Calculated properties

| Compound | Space group | Functional | Result |
|---|---|---|---|
| Mn | P4₁32, No. 213 | r²SCAN | mean net atomic charge of Mn from Bader analysis 0.00 e |
| Y2W2C3 | C2/m | r²SCAN | mean net atomic charge of Y from Bader analysis 1.73 e; mean net atomic charge of W from Bader analysis 0.98 e; mean net atomic charge of C from Bader analysis -1.81 e |
| GaLaGe | Cc, No. 9 | r²SCAN | mean net atomic charge of La from Bader analysis 1.43 e; mean net atomic charge of Ga from Bader analysis -0.41 e; mean net atomic charge of Ge from Bader analysis -1.01 e |
| AlFeMn | I4mm, No. 107 | r²SCAN | mean net atomic charge of Mn from Bader analysis -0.10 e; mean net atomic charge of Fe from Bader analysis -0.86 e; mean net atomic charge of Al from Bader analysis 0.96 e |
| Ag3Ga3Al2 | C2/m | r²SCAN | mean net atomic charge of Ag from Bader analysis -0.80 e; mean net atomic charge of Ga from Bader analysis -0.02 e; mean net atomic charge of Al from Bader analysis 1.24 e |
| Al₂CoTa₆ | P6̄2m, No. 189 | r²SCAN | mean net atomic charge of Ta from Bader analysis 0.35 e; mean net atomic charge of Co from Bader analysis -1.64 e; mean net atomic charge of Al from Bader analysis -0.24 e |
| GaPd₆Ba₂As | R3̄m, No. 166 | r²SCAN | mean net atomic charge of Ba from Bader analysis 1.34 e; mean net atomic charge of Pd from Bader analysis -0.48 e; mean net atomic charge of Ga from Bader analysis 0.43 e; mean net atomic charge of As from Bader analysis -0.24 e |
| Ta₂Ag₂SrO₇ | Immm, No. 71 | r²SCAN | mean net atomic charge of Ag from Bader analysis 0.63 e; mean net atomic charge of Sr from Bader analysis 1.64 e; mean net atomic charge of Ta from Bader analysis 3.04 e; mean net atomic charge of O from Bader analysis -1.28 e |
| VYCsCl₆ | P312, No. 149 | r2SCAN+U+rVV10 | mean net atomic charge of Cs from Bader analysis 0.90 e; mean net atomic charge of Y from Bader analysis 2.18 e; mean net atomic charge of V from Bader analysis 1.45 e; mean net atomic charge of Cl from Bader analysis -0.76 e |
| AuBr₂Cl | P2₁/c, No. 14 | r2SCAN+rVV10 | mean net atomic charge of Au from Bader analysis 0.64 e; mean net atomic charge of Br from Bader analysis -0.14 e; mean net atomic charge of Cl from Bader analysis -0.36 e |
| W₄Sc₂Ge₃C₃ | C2/c, No. 15 | r²SCAN | mean net atomic charge of Sc from Bader analysis 1.58 e; mean net atomic charge of W from Bader analysis 1.05 e; mean net atomic charge of Ge from Bader analysis -0.74 e; mean net atomic charge of C from Bader analysis -1.73 e |
| LaCo4Ga6 | P-6m2 | r²SCAN | mean net atomic charge of La from Bader analysis 1.48 e; mean net atomic charge of Co from Bader analysis -0.44 e; mean net atomic charge of Ga from Bader analysis 0.05 e |
| La2Mg3Ag2 | C2/m | r²SCAN | mean net atomic charge of La from Bader analysis 1.12 e; mean net atomic charge of Mg from Bader analysis 0.87 e; mean net atomic charge of Ag from Bader analysis -2.43 e |
| Y3Pd2Ag2 | Cmmm | r²SCAN | mean net atomic charge of Y from Bader analysis 1.65 e; mean net atomic charge of Pd from Bader analysis -1.19 e; mean net atomic charge of Ag from Bader analysis -1.29 e |
| Fe₂As₃S | Pm, No. 6 | r²SCAN | mean net atomic charge of Fe from Bader analysis 0.47 e; mean net atomic charge of As from Bader analysis -0.11 e; mean net atomic charge of S from Bader analysis -0.60 e |
| AgHf₄Si₄ | C2/m, No. 12 | r²SCAN | mean net atomic charge of Hf from Bader analysis 1.42 e; mean net atomic charge of Ag from Bader analysis -0.79 e; mean net atomic charge of Si from Bader analysis -1.22 e |
| GaIn₂LaI₆ | R3, No. 146 | r2SCAN+rVV10 | mean net atomic charge of La from Bader analysis 1.86 e; mean net atomic charge of In from Bader analysis 0.66 e; mean net atomic charge of Ga from Bader analysis 0.59 e; mean net atomic charge of I from Bader analysis -0.63 e |
| SnInPd₆ | P4/mmm, No. 123 | r²SCAN | mean net atomic charge of Pd from Bader analysis -0.29 e; mean net atomic charge of In from Bader analysis 0.84 e; mean net atomic charge of Sn from Bader analysis 0.89 e |
| Pd₄MgLa | F4̄3m, No. 216 | r²SCAN | mean net atomic charge of La from Bader analysis 1.48 e; mean net atomic charge of Mg from Bader analysis 1.44 e; mean net atomic charge of Pd from Bader analysis -0.73 e |
| Ga₃RuY₂ | R3̄m, No. 166 | r²SCAN | mean net atomic charge of Y from Bader analysis 1.52 e; mean net atomic charge of Ru from Bader analysis -1.15 e; mean net atomic charge of Ga from Bader analysis -0.63 e |
| HfW3Fe8 | P3m1 | r²SCAN | mean net atomic charge of Hf from Bader analysis 1.52 e; mean net atomic charge of W from Bader analysis 0.08 e; mean net atomic charge of Fe from Bader analysis -0.22 e |
| MoLa₂CaO₆ | P2₁/c, No. 14 | r2SCAN+U | mean net atomic charge of Ca from Bader analysis 1.55 e; mean net atomic charge of La from Bader analysis 2.13 e; mean net atomic charge of Mo from Bader analysis 2.32 e; mean net atomic charge of O from Bader analysis -1.35 e |
| Ga₄Au₃Ca₂Ge | P4̄m2, No. 115 | r²SCAN | mean net atomic charge of Ca from Bader analysis 1.45 e; mean net atomic charge of Au from Bader analysis -1.22 e; mean net atomic charge of Ga from Bader analysis 0.28 e; mean net atomic charge of Ge from Bader analysis -0.35 e |
| Zr3Te4S2 | P3m1 | r2SCAN+rVV10 | mean net atomic charge of Zr from Bader analysis 1.89 e; mean net atomic charge of Te from Bader analysis -0.84 e; mean net atomic charge of S from Bader analysis -1.16 e |